DFT results

WOF3 (space group C2/m) by r2SCAN+U+rVV10 => W 5d orbital occupancy per atom 3.1, tungsten 5d band centre (filled states only, valence band top at zero) -5.79 eV, O 2p orbital occupancy per atom 4.7, oxygen 2p band centre (filled states only, valence band top at zero) -5.72 eV, F 2p orbital occupancy per atom 5.5, fluorine 2p band centre (filled states only, valence band top at zero) -5.73 eV
LaFe4Si (space group Cmmm) by r²SCAN => Si 3p orbital occupancy per atom 3.3, DOS-weighted average of E − EF over occupied Si 3p states -3.54 eV
β-NiZn (space group Pm-3m) by r²SCAN => Ni 3d orbital occupancy per atom 9.1, DOS-weighted average of E − EF over occupied Ni 3d states -1.91 eV, Zn 3d orbital occupancy per atom 10, DOS-weighted average of E − EF over occupied Zn 3d states -7.48 eV
Rb2InNpCl6 (space group P21/c) by r2SCAN+U => Rb 4p orbital occupancy per atom 6.0, rubidium 4p band centre (filled states only, valence band top at zero) -10.74 eV, In 5s orbital occupancy per atom 1.9, indium 5s band centre (filled states only, valence band top at zero) -2.72 eV, In 5p orbital occupancy per atom 0.7, Np 6d orbital occupancy per atom 1.7
Hf5Re24 (space group I-43m) by r²SCAN => Hf 5d orbital occupancy per atom 3.1, DOS-weighted average of E − EF over occupied Hf 5d states -3.06 eV, Re 5d orbital occupancy per atom 5.9, DOS-weighted average of E − EF over occupied Re 5d states -3.37 eV
MgCoMn3O8 (space group C2/m) by r2SCAN+U => Co 3d orbital occupancy per atom 7.2, cobalt 3d band centre (filled states only, valence band top at zero) -2.76 eV, Mn 3d orbital occupancy per atom 4.8, manganese 3d band centre (filled states only, valence band top at zero) -4.57 eV, O 2p orbital occupancy per atom 5.0, oxygen 2p band centre (filled states only, valence band top at zero) -3.93 eV
Cu2NiPSe4 (space group P1) by r²SCAN => Cu 3d orbital occupancy per atom 9.7, DOS-weighted average of E − EF over occupied Cu 3d states -2.67 eV, Ni 3d orbital occupancy per atom 8.8, DOS-weighted average of E − EF over occupied Ni 3d states -2.13 eV, P 3p orbital occupancy per atom 3.0, Se 4p orbital occupancy per atom 4.6
BaSnTe2F (space group P4/nmm) by r2SCAN+rVV10 => Ba 5p orbital occupancy per atom 6.0, DOS-weighted average of E − EF over occupied Ba 5p states -12.36 eV, Sn 5s orbital occupancy per atom 1.7, DOS-weighted average of E − EF over occupied Sn 5s states -6.72 eV, Sn 5p orbital occupancy per atom 2.0, DOS-weighted average of E − EF over occupied Sn 5p states -3.83 eV
La2Au2Al (space group C2/m) by r²SCAN => La 5d orbital occupancy per atom 2.2, DOS-weighted average of E − EF over occupied La 5d states -2.10 eV, La 4f orbital occupancy per atom 0.2, DOS-weighted average of E − EF over occupied La 4f states -1.85 eV, Au 5d orbital occupancy per atom 9.5, DOS-weighted average of E − EF over occupied Au 5d states -5.10 eV
Y2Mg2Cu (space group Ibam) by r²SCAN => Y 4d orbital occupancy per atom 2.4, DOS-weighted average of E − EF over occupied Y 4d states -1.28 eV, Cu 3d orbital occupancy per atom 9.8, DOS-weighted average of E − EF over occupied Cu 3d states -3.35 eV
La4SiTe3 (space group I4/mmm) by r2SCAN+rVV10 => La 5d orbital occupancy per atom 2.1, La 4f orbital occupancy per atom 0.2, DOS-weighted average of E − EF over occupied La 4f states -2.06 eV, Si 3p orbital occupancy per atom 3.1, DOS-weighted average of E − EF over occupied Si 3p states -1.49 eV, Te 5s orbital occupancy per atom 1.6
Ca8Rh3Au2 (space group Cmmm) by r²SCAN => Rh 4d orbital occupancy per atom 9.1, DOS-weighted average of E − EF over occupied Rh 4d states -1.59 eV, Au 5d orbital occupancy per atom 9.9, DOS-weighted average of E − EF over occupied Au 5d states -4.89 eV